DFT results

According to r2SCAN meta-GGA, an O atom (bonded to 2 In and 2 Zn; 3.49 Å from the defect) at an O vacancy holding two H (charge 0; as one H on metal and a hydroxyl; the missing O was bonded to 3 In; nearest metals In at 2.0 Å, In at 2.1 Å, In at 2.3 Å, Zn at 3.0 Å and Zn at 3.2 Å) in amorphous InGaZnO4 (remark: such values missed their lab check; a learned potential made the glass; it may ionize in a larger cell; includes a lasting rearrangement of the glass; the sign means little, as η is near 1) has a quadrupole coupling C_Q of ¹⁷O of -2.18 MHz and a field-gradient asymmetry η of 0.97. According to r2SCAN+rVV10, a free-standing (011) film of 8 cation layers cut from polar orthorhombic (Pca21) ZrO2 (polar axis c, with 5 H2O taken up on each face per 38 Å² cell) (remark: not checked against measurements) has a change from the bulk in the spacing between cation layers 7 and 8 (counted from the polarization's positive face) of 0.5 %. At the DFT (PBEsol) level, Sr-substituted Pbca HfO2 (antipolar orthorhombic), Sr/(all cations) = 9.38%, compensating O vacancy site fraction = 4.69% (stress-free, one quasi-random Hf29Sr3O61 cell) (remark: not checked against measurements) shows a shortest edge of the pseudocubic cell of 5.027 Å, a middle edge of the pseudocubic cell of 5.134 Å and a longest edge of the pseudocubic cell of 5.256 Å. According to ωB97X-D3(BJ), gaseous Ni(C2H4)(CO)2⁻ (doublet, anion of: dicarbonyl(ethylene)nickel) has a Hirshfeld charge on the Ni atom of -0.15 e, a Hirshfeld charge on the ethylene ligand of -0.26 e, a Hirshfeld charge on each carbonyl ligand of -0.29 e, a Hirshfeld spin population on the Ni atom of 0.18, a Hirshfeld spin population on the ethylene ligand of 0.12 and a Hirshfeld spin population on each carbonyl ligand of 0.35. According to transition-state theory on r2SCAN+rVV10, an Ir monomer at a close-packed step on Cu(100) (remark: this method missed its lab check on barriers; the adatom is metastable, as it's lower once it enters or rearranges the surface) has a rate per path of descending the step by a hop (25 °C) of 2.9e-18 s⁻¹, a rate per path of descending the step by a hop (100 °C) of 3.3e-12 s⁻¹, a rate per path of descending the step by a hop (250 °C) of 2.7e-05 s⁻¹ and a rate per path of descending the step by a hop (400 °C) of 0.18 s⁻¹. According to HSE06 hybrid DFT, a lattice vacancy next to a tin substitutional in diamond cubic Si (charge -1, spin 1/2, about C2h symmetry, nucleus: Si with 4 Si at 2.35 to 2.36 Å, 3.9 Å from the atom with the most spin, mean of 4 alike) (remark: sensitive to the k-mesh; the isotropic part lacks core polarization) has an isotropic ²⁹Si hyperfine coupling a of -8.16 MHz and an axial ²⁹Si hyperfine coupling b (A∥ = a + 2b) of -2.34 MHz. At the HSE06-D3(BJ)//r2SCAN+rVV10 level, the reaction [C4H12NSi]* + Mo(cht)(CO)3 → [C4H12NSi]Mo(cht)(CO)2* + CO (Mo(cht)(CO)3 = tricarbonyl(cycloheptatriene)molybdenum) at a full inhibitor layer of bis(dimethylamino)dimethylsilane (bound by SiMe2(NMe2)2 + H* → SiC4H12N* + C2H7N; 2.1 per nm²), less one molecule per cell, on amorphous SiO2 with 4.1 OH per nm² (1.45 nm² cell) (remark: not checked against measurements; one patch of a glass that a learned potential made; the reference layer relaxed to a lower form; the slab has a lower form) shows a reaction energy (from the separated reactants to the adsorbed products) of 0.61 eV and a reaction energy (from the separated reactants to the separated products) of 0.85 eV. At the PBE0-D3(BJ)//ωB97X-D3(BJ) level, gaseous MoCp2Br (name: bromobis(cyclopentadienyl)molybdenum) (remark: not checked against measurements; a ground state's spin is unsure) shows an adiabatic ionization energy of 6.27 eV. According to ωB97M-V/SMD//B3LYP-D4, Ga–O bond cleavage in the gallium silicate cluster model [Ga(OH)3–OSi(OH)3]⁻ by aqueous H3PO4 (3 further explicit waters, etchant at 1 mol/L, a path on which the metal first binds the new group) (remark: this method missed its lab check; no saddle was found, so a constrained structure stands in for it; includes the metal's uptake of water; the metal may hold too few waters; forms with a further bridge, which can be much lower, were left out) has a Gibbs energy of the third transition state relative to the separated reactants (Ga-O breaks, 25 °C) of -8.3 kJ/mol. At the r2SCAN on r2SCAN+rVV10 geometries level, reacted EtCOOH (split into C3H5O2 (on Ta) and H (on Ta)) on clean cubic TaN(100) in a distorted geometry (coverage 0.65 per nm²) (remark: the thin slab distorts; the surface is metastable, as it has a lower form; other products may be lower) shows a work function with the adsorbate of 3.21 eV. At the r2SCAN+rVV10 level, a free-standing (001) film of 10 cation layers cut from rutile (P42/mnm) GeO2 (bare) (remark: the same calculation in HSE06 missed its lab check; the k-mesh can miss a band edge) shows an ionisation energy (from the bulk band edge, mean of both faces) of 7.12 eV. According to transition-state theory on rev-vdW-DF2//r2SCAN+rVV10, MoCl5 adsorbed on a full inhibitor layer of butanethiol (bound by BuSH + OH* → C4H9S* + H2O; 4.1 per nm²) on amorphous WO3 with 4.1 OH per nm² (a model of tungsten's native oxide) (1.46 nm² cell, gas at 10 Pa) (remark: not checked against measurements; one patch of a glass that a learned potential made; with estimated vibrations) has a log10 of the equilibrium fractional coverage by the intact molecule, ignoring reactions (400 °C) of -9.4. At the transition-state theory on optB88-vdW//r2SCAN+rVV10 level, the reaction Mo(C6H6)* + H2 → MoH(C6H6·H)* on amorphous Si3N4 with 4.3 NH2 and 4.3 NH per nm², carrying the product of Mo(C6H6)2 → Mo(C6H6)* + C6H6 (1.16 nm² cell, gas at 10 Pa) (remark: not checked against measurements; a lower path may exist; its edge-sharing tetrahedra may be unusually reactive; its electronic state is in doubt; one patch of a glass that a learned potential made; the precursor's own reaction is doubtful; the slab has a lower form; with estimated vibrations) shows a log10 of the reverse rate constant in s⁻¹ (250 °C) of 9.6. According to DD-r2SCAN, a substitutional cobalt impurity at the boron site in BN (F-43m) (in its lowest form at each charge) (remark: the spin is unsure; not checked against measurements) has a relaxation volume (charge 0) of 8.5 Å³, a slope of the formation energy with tensile biaxial strain in the (001) plane (charge 0, minimum over orientations) of -437 meV/%, a slope of the formation energy with tensile biaxial strain in the (001) plane (charge 0, maximum over orientations) of -294 meV/%, a slope of the formation energy with tensile strain under uniaxial stress along [110] (charge 0, minimum over orientations) of -220 meV/% and a slope of the formation energy with tensile strain under uniaxial stress along [110] (charge 0, maximum over orientations) of -148 meV/%. At the ωB97M-V//ωB97X-D3(BJ) level, the fragmentation of gas-phase TiCl2(OH)2⁺ to OH⁺ and neutral TiCl2(OH) (remark: not checked against measurements) shows a dissociation energy at 0 K of 6.64 eV. According to transition-state theory with Eckart tunneling on ωB97M-V//ωB97X-D3(BJ), the gas-phase protolysis TiBr4 + H2O2 → Ti(OOH)Br3 + HBr (remark: this method missed its lab check on rates) has a log10 of the reaction probability per collision (100 °C, high-pressure limit) of -8.0, a log10 of the reaction probability per collision (200 °C, high-pressure limit) of -7.4, a log10 of the reaction probability per collision (300 °C, high-pressure limit) of -7.0 and a log10 of the reaction probability per collision (400 °C, high-pressure limit) of -6.6. At the r2SCAN+rVV10 level, P42/nmc-phase ZrO2 with 1.56% O-site vacancies left uncompensated (clamped to the polar phase's (001) plane at 0% biaxial strain, in its own lowest orientation, Zr32O63 cell) shows a mean Bader charge of Zr of 2.66 e and a mean Bader charge of O of -1.35 e. At the DFT (PBEsol) level, a lattice vacancy next to an indium substitutional in face-centered cubic Ir (in the lowest form on its migration path) (remark: this method missed its lab check) shows a lowest principal value of the elastic dipole (positive if it expands the crystal) of -4.7 eV, a middle principal value of the elastic dipole (positive if it expands the crystal) of -0.7 eV and a highest principal value of the elastic dipole (positive if it expands the crystal) of 1.3 eV. At the r2SCAN meta-GGA level, wurtzite ZnO with Cd on 33.3% of the cation sites (stress-free, one quasi-random Zn32Cd16O48 cell) (remark: not checked against measurements) shows a lattice constant a of 3.361 Å and a lattice constant c of 5.365 Å. At the rev-vdW-DF2 level, CHNH* dissociation to CNH* and H* on NiSi(010) with mixed Ni/Si termination (indexed with b < a < c) (remark: not checked against measurements) shows a reaction energy (each species adsorbed separately) of 0.60 eV. At the rev-vdW-DF2 level, the F_Si defect 5.1 Å beneath the Si/Ti-terminated (0001) surface of Ti5Si3 (F relaxes off the site) (remark: run without spin, though it may be magnetic) shows a height of F above the clean surface's top atoms of -5.66 Å, a displacement of F from the lattice site of 0.94 Å, a distance from F to the nearest Ti of 2.08 Å, a Bader charge of F of -0.87 e and a largest displacement of a host atom of 0.15 Å. At the r2SCAN+rVV10 level, free-standing pristine monolayer 1T-HfS2 shows an in-plane lattice constant of 3.630 Å. At the PBE0-D3(BJ)//ωB97X-D3(BJ) level, the gas-phase dissociative ionization e⁻ + BMe2(StBu) → BMe(StBu)⁺ + CH3 + 2 e⁻ (remark: not checked against measurements) shows a thermochemical threshold energy at 0 K of 10.10 eV. At the r2SCAN-D4//ωB97X-D3(BJ) level, the gas-phase ion-pair formation e⁻ + InMe2(OtBu) → InMe2⁺ + OtBu⁻ + e⁻ (remark: not checked against measurements) shows a thermochemical threshold energy at 0 K of 7.45 eV. According to r2SCAN meta-GGA, an O atom (bonded to 1 In, 1 Ga and 2 Zn; 3.28 Å from the defect) at interstitial H (charge -1; as H on metal; nearest metals Zn at 1.6 Å, Zn at 1.7 Å, In at 2.7 Å, In at 3.4 Å and Ga at 3.6 Å) in a-InGaZnO (In:Ga:Zn = 5:1:6) (remark: not checked against measurements; a learned potential made the glass; usually not the lowest form at this charge; includes a lasting rearrangement of the glass; without the cell's charged background, about 0.2 eV higher per unit of positive charge; with the core hole its sign may differ) has an initial-state O 1s binding-energy shift (relative to its element's mean in the defect-free film) of 0.27 eV and an initial-state O 1s binding-energy shift (relative to the same atom without the defect) of 0.12 eV. According to HSE06 on r2SCAN geometries, an O atom (bonded to 1 In and 2 Ga at 1.86 to 2.06 Å) in a-InGaZnO (In:Ga:Zn = 1:2:1) (defect-free, quenched sample 3) (remark: such values missed their lab check; a learned potential made the glass) has a quadrupole coupling C_Q of ¹⁷O of 5.71 MHz. According to PW6B95-D3(BJ)//ωB97X-D3(BJ), the gas-phase reaction HfCl4 + SiH3OSiOSiH3 → Hf(SiCl(OSiH3)2)Cl3 (second reactant: a molecular model of a twofold Si, which is a silylene; surface modeled: silica) (remark: not checked against measurements) has a transition-state enthalpy at 298 K (relative to the separated reactants, singlet path, step 2 of 2) of -38.7 kJ/mol. At the HSE06 hybrid DFT level, Br on C's site in C (Fd-3m) (charge +1) (remark: from a small supercell, whose images affect the defect strongly) shows a distance from Br to C (the 3 nearest C) of 1.82 Å and a distance from Br to C (the 4th nearest C) of 1.94 Å. According to r2SCAN+rVV10, wurtzite AlN with B on 20.8% of the cation sites (stress-free, one quasi-random Al38B10N48 cell) has a density of 3.341 g/cm³, an effective polar phonon frequency (perpendicular to c) of 660 cm-1 and an effective polar phonon frequency (along c) of 599 cm-1. According to r2SCAN+rVV10, a top Cu atom (originally bonded to 1 O) carrying 1 hfac (the surface has 1 H on its O atoms) on bare (111) facet of Cu2O (1.24 nm² cell) has a Bader charge of the Cu atom of 0.69 e, a total Bader charge of the ligands of -0.86 e, an outward displacement of the Cu atom of 0.55 Å, a length of the Cu atom's shortest bond to the surface of 1.89 Å and a number of the Cu atom's remaining bonds to the surface of 1. At the ωB97X-D3(BJ) level, gaseous ReOF3⁺ (doublet, cation of: trifluorooxorhenium) shows a largest F-Re-O angle of 121 degrees. According to a collision-limit estimate on PBE0-D3(BJ), the gas-phase reaction TiCp2(NEtMe)2 → TiCp2(NEtMe) + NEtMe (remark: not checked against measurements) has a log10 of an upper bound on the high-pressure rate constant in s⁻¹ (200 °C) of 3.3, a log10 of an upper bound on the high-pressure rate constant in s⁻¹ (300 °C) of 6.4 and a log10 of an upper bound on the high-pressure rate constant in s⁻¹ (400 °C) of 8.6.